Simulation summary

the study of a defect (r2SCAN, against HSE06's band edges) run on zinc-blende copper(I) iodide, Hᵢ defect finished: defect formation energy for a midgap Fermi level, minimized over the allowed atomic chemical potentials = 1.40 eV
the study of a defect (r2SCAN+rVV10, against HSE06's band edges) run on CdSe₂ (Pbca), Hᵢ defect finished: defect formation energy for a midgap Fermi level, minimized over the allowed atomic chemical potentials = 1.22 eV
the study of a defect (r2SCAN+rVV10, against HSE06's band edges) run on beta-mercury sulfide, Hᵢ defect finished: defect formation energy for a midgap Fermi level, minimized over the allowed atomic chemical potentials = 0.42 eV
the study of a defect (r2SCAN, against HSE06's band edges, with one trapped carrier's self-interaction removed) run on Bi₂MgS₄ (Fd-3m), Pb_Bi defect finished: defect formation energy for a midgap Fermi level, minimized over the allowed atomic chemical potentials = 0.25 eV, peak position of the acceptor luminescence band = 1.26 eV
the study of a defect (r2SCAN+rVV10, against HSE06's band edges) run on InGaTe2 (P63mc), interstitial H finished: defect formation energy for a midgap Fermi level, minimized over the allowed atomic chemical potentials = 1.44 eV
the study of a defect (r2SCAN, against HSE06's band edges) run on ordered Ga₀.₇₅Al₁.₂₅O₃ (Cm), Kᵢ defect finished: defect formation energy for a midgap Fermi level, minimized over the allowed atomic chemical potentials = 7.08 eV
the study of a defect (r2SCAN, against HSE06's band edges, with one trapped carrier's self-interaction removed) run on ZnAlPSe (Pmn21), Cu on Zn's site finished: defect formation energy for a midgap Fermi level, minimized over the allowed atomic chemical potentials = 0.18 eV
the study of a defect (r2SCAN, against HSE06's band edges) run on Li₃CuO₂ (Ibam), V_Li defect finished: defect formation energy for a midgap Fermi level, minimized over the allowed atomic chemical potentials = -0.86 eV
the study of a defect (r2SCAN, against HSE06's band edges) run on orthorhombic calcium hafnate, Cuᵢ defect finished: defect formation energy for a midgap Fermi level, minimized over the allowed atomic chemical potentials = 3.09 eV, interstitial incorporation energy of copper from its elemental phase, with the Fermi level at the centre of the band gap = 3.09 eV
the study of a defect (r2SCAN, against HSE06's band edges, with one trapped carrier's self-interaction removed) run on Li₂CdSiSe₄ (Pnma), Ag_Cd defect finished: defect formation energy for a midgap Fermi level, minimized over the allowed atomic chemical potentials = 0.13 eV
the study of a defect (r2SCAN, against HSE06's band edges) run on PbGe₂O₅ (P2₁/c), N_O defect finished: defect formation energy for a midgap Fermi level, minimized over the allowed atomic chemical potentials = 2.06 eV
the study of a defect (r2SCAN, against HSE06's band edges) run on Li2Ag4Be3Ge3S12 (Pc), Ga on Ge's site finished: defect formation energy for a midgap Fermi level, minimized over the allowed atomic chemical potentials = 0.06 eV
the study of a defect (r2SCAN, against HSE06's band edges, with one trapped carrier's self-interaction removed) run on tetragonal garnet calcium metagermanate, Na_Ca defect finished: defect formation energy for a midgap Fermi level, minimized over the allowed atomic chemical potentials = 0.87 eV
the study of a defect (r2SCAN, against HSE06's band edges) run on wurtz-stannite copper zinc silicon sulfide, Ni_Cu defect finished: defect formation energy for a midgap Fermi level, minimized over the allowed atomic chemical potentials = 0.55 eV
the study of a defect (r2SCAN, against HSE06's band edges) run on SrBi₂S₄ (Pnma), Pb_Bi defect finished: defect formation energy for a midgap Fermi level, minimized over the allowed atomic chemical potentials = 0.03 eV
the study of a defect (r2SCAN+rVV10, against HSE06's band edges, with one trapped carrier's self-interaction removed) run on ordered Mg₀.₅Hg₀.₅O (R-3m), Li_Mg defect finished: defect formation energy for a midgap Fermi level, minimized over the allowed atomic chemical potentials = 1.47 eV